Simulation summary

| Compound | Symmetry | System | Method | Result |
|---|---|---|---|---|
| TiGe2O6 | #162 | keeping the TiSn2O6 lattice | r2SCAN | lowest optical phonon at the zone centre (negative if imaginary) -287.2 cm⁻¹; mean electronic relative permittivity 6.295; long-wavelength refractive index (mean over directions) 2.509; birefringence (extraordinary less ordinary index) 0.035 |
| chalcopyrite ZnSnAs2 | I-42d | +1% biaxial strain in the (001) plane | r2SCAN | lowest optical phonon at the zone centre (negative if imaginary) 66.65 cm⁻¹ |
| KMgSbCl6 | #149 | - | r²SCAN+D3(BJ)-ATM | lowest optical phonon at the zone centre (negative if imaginary) 19.26 cm⁻¹; mean electronic relative permittivity 3.045; long-wavelength refractive index (mean over directions) 1.745; birefringence (extraordinary less ordinary index) -0.140 |
| Mg3BeSe2Te2 | #160 | - | PBEsol | lowest optical phonon at the zone centre (negative if imaginary) 33.60 cm⁻¹ |